{"compound": "a parallel bilayer of CdI2-type ZnBr2 in AbC BcA stacking", "system": "sites lettered from the bottom, anions in capitals", "method": "r²SCAN+rVV10", "remark": "rough, as the fitted sliding curve is poor", "interlayer shear mode of rigid layers [cm-1]": 13.1}
{"compound": "parallel AbC BcA-stacked bilayer PbBr2 (CdI2-type)", "system": "sites lettered from the bottom, anions in capitals", "method": "optB86b-vdW", "remark": "not checked against measurements", "interlayer shear mode of rigid layers [cm-1]": 12.6, "interlayer breathing mode of rigid layers [cm-1]": 22.3}
{"compound": "bilayer of ZrSSe (S-Zr-Se from the bottom) on ZrSSe (Se-Zr-S from the bottom) in AcB CbA stacking", "system": "sites lettered from the bottom, anions in capitals", "method": "rev-vdW-DF2", "remark": "not checked against measurements", "interlayer shear mode of rigid layers [cm-1]": 10.3, "interlayer breathing mode of rigid layers [cm-1]": 33.6}
{"compound": "bilayer of BiTeCl (Cl-Bi-Te from the bottom) on BiTeCl (Te-Bi-Cl from the bottom) in AbC BcA stacking", "system": "sites lettered from the bottom, anions in capitals", "method": "optB86b-vdW", "remark": "not checked against measurements", "interlayer shear mode of rigid layers [cm-1]": 15.2, "interlayer breathing mode of rigid layers [cm-1]": 23.6}